Computed values

## a-SiO2 (4.1 OH/nm²), isopropoxodimethylaluminium adsorbed on a full inhibitor layer of acetic acid (bound by AcOH + OH* → C2H3O2* + H2O; 3.4 per nm²), simulation cell cross-section 1.45 nm²
r2SCAN+rVV10 results
remark: not checked against measurements; one patch of a glass that a learned potential made; the slab has a lower form
ΔE_ads for the molecularly adsorbed state (negative = stable): -1.46 eV

## bare Ru(0001), (1,3-cyclohexadiene)(p-cymene)ruthenium adsorbed on a full inhibitor layer of acetic acid (bound by AcOH → C2H3O2* + ½ H2; 7.6 per nm²), 1.57 nm² cell
r2SCAN+rVV10 results
remark: not checked against measurements
ΔE_ads for the molecularly adsorbed state (negative = stable): -0.58 eV

## amorphous Si3N4 with 4.3×10¹⁴ cm⁻² NH2 and 4.3×10¹⁴ cm⁻² NH, butylsilane adsorbed, simulation cell cross-section 1.16 nm²
ωB97M-V//r2SCAN+rVV10 results
remark: not checked against measurements; one patch of a glass that a learned potential made; the slab has a lower form
ΔE_ads for the molecularly adsorbed state (negative = stable): -0.77 eV

## clean TiN(100), MoOCl4 adsorbed, simulation cell cross-section 1.16 nm²
optB88-vdW//r2SCAN+rVV10 results
remark: not checked against measurements; the adsorbed molecule has a nearly broken bond
ΔE_ads for the molecularly adsorbed state (negative = stable): -5.32 eV

## clean W(110), trimethylaluminium adsorbed on a full inhibitor layer of acetic acid (bound by AcOH → C2H3O2* + ½ H2; 7.4 per nm²), less one molecule per cell,, simulation cell cross-section 1.48 nm²
r2SCAN+rVV10 results
remark: not checked against measurements; a better pose may have been missed; the inhibitors move aside, over an unknown barrier
ΔE_ads for the molecularly adsorbed state (negative = stable): -0.44 eV